DFT results

formula & space group & functional & average volume per atom [Å^3/atom] \\
\hline
Ra$_2$VS$_4$ & No. 11 & r²SCAN+rVV10 & 29 \\